Calculated properties

DFT (r2SCAN) run on β-molybdenum disilicide finished: formation enthalpy = -0.44 eV/atom [measured: MoSi2 (I4/mmm): formation enthalpy = -31.48 kcal/mol, or -0.455 eV/atom (298 K)]
r2SCAN+rVV10 run on SrZnSnSe4 [#40] finished: formation enthalpy = -1.10 eV/atom